Simulation summary

Task: estimate the r2SCAN+D3(BJ) result for Sc2Bi2Sb2Te9 (Cm) (at 2 GPa).
Answer: volume 31.1 Å³ per atom

Task: estimate the mBEEF result for CdSc2HfO6 (P-6m2, no. 187).
Answer: formation energy -2.99 eV per atom

Q: What does MACE-MPA-0 (machine-learned potential) give for Ni3Pd3InSn (Pm) (-1% biaxial strain in the (010) plane)?
A: The energy relative to the unstrained cell is 2.111 meV/atom and the mean in-plane stress, positive in tension is -2.350 GPa.

Task: estimate the EAM (force field) result for Pd7Al (I4/mmm, no. 139).
Answer: lowest optical phonon at the zone centre (negative if imaginary) 89.10 cm⁻¹

Q: What does DFT (r2SCAN) give for HfSiO4 (Cmmm, no. 65)?
A: The calculated smallest direct gap is 2.423 eV.

Q: What does r2SCAN+D3(BJ) give for CuBiSb (I4mm, no. 107) (lattice fixed to that of CuInSb) (remark: doubtful)?
A: The mean Fermi velocity is 9.215 10⁵ m/s.

Task: estimate the r2SCAN+rVV10 result for α-GeSe (Pnma) (-1.5% uniaxial strain along [010]).
Answer: mean electron effective mass 0.25 electron masses

Task: estimate the DFT (r2SCAN) result for W4PdGaS8 (F-43m, no. 216).
Answer: density 7.596 g/cm³, mean distance to the nearest neighbour 2.286 Å, lattice constant a 10.07 Å and mean distance from the Pd site to its 4 nearest neighbours 2.191 Å

Q: What does TM give for Nb2MoTe6 (C2/m, no. 12)?
A: The calculated band gap is 0.00 eV.

Task: estimate the PET-OMat-S (machine-learned potential) result for Ti4PbSiN2 (P-6m2, no. 187).
Answer: volume 13.8 Å³ per atom

Q: What does rMGGAC give for TaS2 (R-3m, no. 166) (P = 1.5 GPa)?
A: The density of states within about 0.2 eV of the Fermi level is 0.481 states/eV per atom.

Q: What does DFT (r2SCAN) give for Rb2Al2PbSn (P4mm, no. 99) (+6.75% [110]/[001] shear strain)?
A: The energy relative to the unstrained cell is 4.250 meV/atom and the shear stress is 0.596 GPa.

Q: What does r2SCAN-L give for AgNi8In3 (R3m, no. 160) (P = 2.5 GPa)?
A: The density of states within about 0.4 eV of the Fermi level is 1.062 states/eV per atom.

Q: What does r2SCAN+D3(BJ) give for C26H17F2NO4 (P-1, no. 2) (P = 6 GPa) (remark: without LO-TO splitting)?
A: The highest zone-center phonon frequency is 3336 cm⁻¹.

Q: What does DFT-PBEsol give for double perovskite Ba2YNbO6 (biaxial ε_∥ = +0.8%, (001) plane)?
A: The lowest optical phonon at the zone centre (negative if imaginary) is -101.2 cm⁻¹.

Q: What does hybrid DFT (HSE06) give for TmCsTe2 (R-3m, no. 166) (lattice fixed to that of TmTlTe2)?
A: The largest spin moment on one atom is 1.983 μB.

Task: estimate the HISS result for Fe2Te3O12 (P21/c) (remark: not the ground state).
Answer: volume 15.4 Å³ per atom

Q: What does DFT-PBEsol give for Mo2Cr3C2 (C2/m, no. 12) (+2.4% axial strain in the [100] direction)?
A: The volume is 10.4 Å³ per atom.

Q: What does DFT-PBEsol give for Na2Li2MgZnTe4 (Cm) (+3.6% uniaxial strain along [010])?
A: The hole mass (harmonic mean over directions) is 0.494 m_e, the energy relative to the unstrained cell is 4.249 meV/atom and the uniaxial stress, positive in tension is 1.415 GPa.

Task: estimate the hybrid DFT (HSE06) result for Rb8AgAuBr6 (Immm, no. 71).
Answer: calculated band gap 2.77 eV

Q: What does DFT-PBEsol give for Cs2AuH5 (I4mm, no. 107) (biaxial ε_∥ = -1%, (001) plane)?
A: The mean electron effective mass is 0.71 electron masses.

Q: What does DFT (r2SCAN) give for RhPd7 (Fm-3m)?
A: The Poisson's ratio (Hill average) is 0.373, the longitudinal speed of sound in a polycrystal is 4.790 km/s, the transverse speed of sound in a polycrystal is 2.156 km/s and the elastic Debye temperature is 294.3 K.

Task: estimate the PET-MAD-S 1.6 (machine-learned potential) result for GeSn6C (Amm2, no. 38).
Answer: elastic Debye temperature 197.3 K

Task: estimate the MACE-MPA-0 (machine-learned potential) result for Zr6B3N2 (C2/m, no. 12).
Answer: bulk modulus 158 GPa

Q: What does DFT-PBEsol give for SrCu2O2 (I41/amd, no. 141) (biaxial ε_∥ = +0.5%, (110) plane)?
A: The energy relative to the unstrained cell is 0.332 meV/atom.

Task: estimate the MACE-MPA-0 (machine-learned potential) result for NbZrW2C4 (P-1, no. 2).
Answer: shear modulus (Hill average) 162.9 GPa, Young's modulus (Hill average) 423.3 GPa, highest zone-centre vibration of the computed cell 665.1 cm⁻¹, energy relative to the P2/m order 29.39 meV/atom, Poisson's ratio (Hill average) 0.299 and longitudinal speed of sound in a polycrystal 7.163 km/s

Task: estimate the PBEsol+SOC result for GdCdGa (P63/mmc, no. 194).
Answer: net magnetic moment 2.45 μB per atom

Q: What does hybrid DFT (HSE06) give for Fe3CoNi8 (Cmmm, no. 65) (biaxial ε_∥ = +1.5%, (001) plane)?
A: The calculated band gap is 0.00 eV.

Task: estimate the PET-OMat-S (machine-learned potential) result for In4Al3NP6 (R3m, no. 160).
Answer: volume 22.4 Å³ per atom

Task: estimate the hybrid DFT (HSE06) result for Li2CaNb2O7 (I4/mmm, no. 139).
Answer: calculated band gap 2.93 eV

Q: What does MACE-MPA-0 (machine-learned potential) give for In3CuO (P4/mbm, no. 127) (remark: doubtful: it relaxed to a cell whose proportions differ from the given one's by over 8%)?
A: The lowest optical phonon at the zone centre (negative if imaginary) is -59.55 cm⁻¹.

Task: estimate the DFT (r2SCAN) result for brookite TiO2 (Pbca, no. 61) (+4.5% [010]/[001] shear strain).
Answer: mean electron effective mass 1.57 electron masses
In experiments on unstrained TiO2 (anatase, I41/amd), the electron mass is 1 m_e (approximate).